Computed values

the reaction MoO2Br2* → MoO2Br* + Br* on Si-terminated tetragonal MoSi2(112) precovered with 6.5 Br per nm², 1.24 nm² cell | RPBE//rev-vdW-DF2 (remark: the surface itself rearranges; it may split as it lands; the layer has a lower arrangement that the search missed; no saddle, and the path may rise further; the reactant is unbound in this method, so this means little) | energy of the highest point on the proposed path relative to the adsorbed reactant 0.67 eV
HfZrO4 in #7, complex of a lanthanum substitutional on hafnium and an aluminum substitutional on hafnium, alloy with ordered site occupancies, energetically preferred defect structure taken separately for each charge | r2SCAN (remark: not checked against measurements) | minimum principal component of the elastic dipole tensor, charge state -2, Fermi level at the valence band maximum (positive for expansion) 4.0 eV | intermediate principal component of the defect elastic dipole in charge state -2, Fermi energy at the valence-band maximum, positive for a defect that expands the host 14.4 eV | highest principal component of the elastic dipole tensor, P_max (charge state -2, Fermi level at the valence band maximum, positive for expansion of the host) 23.1 eV
CH3NH2 adsorbed on the ZrAl3(110) surface, D0₂₃ structure, Al-terminated | RPBE//rev-vdW-DF2 (remark: the same calculation in rev-vdW-DF2 missed its lab check) | adsorbate binding energy (negative = attractive) -0.68 eV | formation energy (gas-phase references: CH4, NH3, H2) 0.48 eV
intergranular diffusion of Ar along the Σ5 (210)[001] symmetrical tilt boundary in fcc Rh | RPBE (remark: the same calculation in r2SCAN missed its lab check; may depend on the cell's width) | migration energy of the Ar interstitial or interstitialcy along [1-20] 1.26 eV
Si on C's site near the interface of SiO2 on 4H-SiC(11-20), 6.8 Å into the 4H-SiC from interface 1, at a site bonded to 4 Si | HISS (remark: one site in one model; the same calculation in HSE06 missed its lab check) | effective electron correlation energy, U_eff, of the defect in charge state +1 0.54 eV
Ge(100)-(2×1), with one OH and one H on each dimer, and every OH on the same side of the row, C atom (in C11H24HfN3; bonded to H, 2 C and Hf; one of 5 alike) of reacted HfCp(NMe2)3 (turned into C11H24HfN3 (with H from the slab, on O)), coverage 0.78 per nm² | r2SCAN+rVV10 (remark: other products may be lower) | length of the C–H bond 1.08 angstrom | shortest C–C bond length 1.41 angstrom | longest C-C bond distance 1.42 angstrom | length of the C–Hf bond 2.53 angstrom | vertical distance above the highest heavy atom of the adsorbate-free surface 2.4 angstrom
ZrSiO4 in I41/amd, Al on Si's site next to F on O's site, in its lowest form at each charge | DD-r2SCAN (remark: the supercell may bias an open shell's anisotropy; not checked against measurements) | biaxial strain coefficient of the formation energy ((001) plane, tensile strain positive) in charge state -1, Fermi energy at the valence-band maximum -131 meV/% | dE_f/dε for uniaxial stress ∥ [100] (ε > 0 in tension, q = -1, EF = E_VBM, min. over orientations) -80 meV/% | maximum strain derivative of the defect formation energy over orientations, uniaxial tension along [100], charge state -1, Fermi level at the VBM -45 meV/%
hexagonal La2O3 in P-3m1, Sc on La's site, charge +1, spin 1/2, about Cs symmetry, nucleus: Sc with 4 O at 1.99 to 2.02 Å, part of the defect, 3.15 Å from the atom with the most spin | HSE06 | Voronoi spin population of the atom -0.008 electrons | l = 0 projected spin population in the atom's PAW sphere -0.001 electrons | atomic p spin population ρp (PAW sphere) -0.001 electrons | d-orbital spin population in the atom's PAW sphere -0.007 electrons
amorphous indium gallium zinc oxide with an atomic ratio of In:Ga:Zn = 3:1:1, In atom (bonded to 6 O at 2.08 to 2.35 Å), melt-quench model no. 7, without defects | r2SCAN with semicore states (remark: such values missed their lab check, which had only other elements; a learned potential made the glass) | ¹¹⁵In quadrupolar coupling constant C_Q 166 MHz
amorphous indium gallium zinc oxide with an atomic ratio of In:Ga:Zn = 3:2:1, Ga atom (with a share of the trapped electrons; neighbours O at 1.85, 1.88 and 1.98 Å; nearest metal In at 2.88 Å; 1.82 Å from the defect) at an O vacancy (charge 0; the missing O was bonded to 1 In and 2 Ga; nearest metals In at 1.7 Å, Ga at 1.8 Å, Ga at 2.6 Å, Ga at 3.1 Å and In at 3.8 Å) | r2SCAN (remark: such values missed their lab check; a learned potential made the glass) | ⁷¹Ga quadrupolar coupling constant C_Q 23.8 MHz | η (EFG) 0.75
Al at the Σ3 (112)[1-10] symmetric tilt grain boundary (coherent twin) in bcc W, substituting for W, 2.71 solute atoms per nm² | r2SCAN + Landauer transport (remark: this method missed its lab check on pure metals' clean boundaries; may not be converged) | change in specific resistance relative to the clean grain boundary 0.481 fΩ m² | resistance-area product 1.48 fΩ m² | mean electron reflection probability 55.3 % | area-normalized Landauer conductance 0.3743 ×10¹⁵ S/m²
LiF surface with (100) orientation, ligand transfer F* + PCl3 → Cl* + PFCl2, which hands Cl to a top Li atom (originally bonded to 5 F), simulation cell with a 1.18 nm² cross-section parallel to the surface | r2SCAN+rVV10 (remark: not checked against measurements; the product has a lower form) | ΔE (separated reactants → separated products) 1.68 eV
Ti2AlC in P63/mmc, Ga on C's site | PBEsol on r2SCAN geometries (remark: not checked against measurements) | dissolution energy of Ga with bulk Ga and diamond as reference states 4.81 eV
α-cristobalite SiO2(101) with a single-silanol density of 4.9 nm⁻², reaction O-H* + In(NMe2)3 → O-In(NMe2)2* + HNMe2 (first ligand exchange), calculated in a cell of 1.63 square nanometers | r2SCAN+rVV10 (remark: not checked against measurements) | reaction energy from separated reactants to separated products at the most favorable site found -2.04 eV
rocksalt CaO with 1 Ca replaced by Sr in a supercell of 16 formula units, space group Im-3m, no applied stress, a ≤ b ≤ c in the pseudocubic setting | r2SCAN+rVV10 (remark: this method missed its lab check) | frequency of the soft mode polarized along a 272 cm^-1 | soft TO mode frequency for E ∥ b 272 cm^-1 | soft-mode wavenumber along c 272 cm^-1 | relative weight of the soft mode in the phonon part of the permittivity (E ∥ a) 0.80 | Δε_soft/ε_ion along b 0.80 | fraction of the c-axis ionic permittivity due to the soft mode 0.80
third transition state in the aqueous cleavage of the Si-Si bond of Si(OH)3-Si(SiH3)(GeH3)2 (a cluster model of SiGe) by F⁻, 3 further explicit waters, etchant at 1 mol/L, associative path; at this point: H transfer | B3LYP-D4/C-PCM | length of the Si–Si bond to the leaving group 4.000 angstrom | imaginary-mode frequency νi (magnitude) 1475 cm^-1